Simulation summary

[Boltzmann equation in PET-MAD, on a structure that the potential relaxed and DFT didn't] ScAuZn2O4 (space group P-3m1), temperature: 300: share of the lattice thermal conductivity that is tunnelling between modes at 300 K by the Boltzmann equation in a learned potential = 1.13 %, share of the heat-carrying phonons' scattering that is by four-phonon collisions at 300 K by the Boltzmann equation in a learned potential = 9.0 %, free path beyond which half of the heat is carried at 300 K by the Boltzmann equation in a learned potential = 40.1 nm, lattice thermal conductivity along a at 300 K by the Boltzmann equation in a learned potential = 18.33 W/(m K), lattice thermal conductivity along b at 300 K by the Boltzmann equation in a learned potential = 18.33 W/(m K), lattice thermal conductivity along c at 300 K by the Boltzmann equation in a learned potential = 8.17 W/(m K)
[HSE06] rutile MgF2: calculated band gap = 9.47 eV [measured: optical gap = 11.8 eV (single crystal, approximate one-photon absorption edge)]
[r²SCAN] Al6Ga6MgSm4 (space group Im-3m): volume = 19.9 Å³ per atom
[r²SCAN] Li2Mn(CO3)F2 (space group Pbam): calculated band gap = 3.56 eV
[r²SCAN] Ga5Zn3Ba4 (space group P-6m2) (remark: the magnetic order is undecided): largest atomic moment = 0.06 μB, magnetisation = 0.00 T, size of the spin polarisation at Fermi level = 8 %
[PBEsol] Ga9Cu37Si6 (space group R3m): bulk modulus = 153 GPa
[r²SCAN] SiSeS (space group I212121): bulk modulus = 27 GPa
[r²SCAN] Pb2Er3Dy3B2 (space group Amm2) (remark: 4f moments left out): largest atomic moment = 0.12 μB, magnetisation = 0.07 T, size of the spin polarisation at Fermi level = 26 %
[r²SCAN] BaN2 (space group C2/c): density = 4.93 g/cm³, energy above competing phases = -237 meV/atom, cohesive energy = 4.54 eV/atom, states at Fermi level = 0.21 per eV per atom
[HSE06] 3R-AlCuO2, temperature: 300: lattice thermal conductivity along c at 300 K by the Boltzmann equation in HSE06 = 76.83 W/(m K) [measured: thermal conductivity = 3.5 W/(m K) (delafossite, 298 K)]
[r²SCAN] alpha-LiBO2(10-2) slab: surface energy = 0.39 J/m²
[r²SCAN] Sn2Hf3Ga4O16 (space group C2/m): bulk modulus = 182 GPa
[r²SCAN] Mo2Ti3ScC6 (space group R-3m): shear modulus = 172 GPa, Young's modulus = 426 GPa
[r²SCAN] MoTc6Ge (space group P4/mmm): density = 10.85 g/cm³, cohesive energy = 5.84 eV/atom, states at Fermi level = 0.603 per eV per atom
[r²SCAN] Cs3Ti2S2Br7 (space group Cmcm): calculated Kane energy of the transition across the least direct gap = 0.01 eV
[PBEsol] Co2V3PN (space group Fd-3m): volume = 10.2 Å³ per atom
[G₀W₀@r2SCAN] Mo2O (space group I41/amd): lifetime of electrons at 2 eV by G0W0 = 3.9 fs, inelastic mean free path of electrons at 2 eV by G0W0 = 1.2 nm, inelastic mean free path of electrons at 5 eV by G0W0 = 0.6 nm, lifetime of holes at 2 eV by G0W0 = 5.0 fs, inelastic mean free path of holes at 2 eV by G0W0 = 2.0 nm
[r2SCAN+rVV10] SnSO4 (space group P-1): bulk modulus = 29 GPa
[r²SCAN] Bi3Y4Sr2O4Te (space group P4/mmm): net moment = 0.00 μB per atom
[rev-vdW-DF2] TiNbS4 (space group C2/m): net moment = 0.00 μB per atom
[r²SCAN] Mo5Cu4O17 (space group P-1): calculated band gap = 0.88 eV
[r²SCAN] GeAsTe3 (space group P21/m): resistivity at 300 K of a square wire 8 nm wide in r2SCAN = 84.4 μΩ cm
[PBEsol] V4CAs3(20-21) slab (space group P63/mmc): surface energy = 2.10 J/m²
[HSE06] LuScAl2O6 (space group Pmc21): calculated least direct gap = 6.60 eV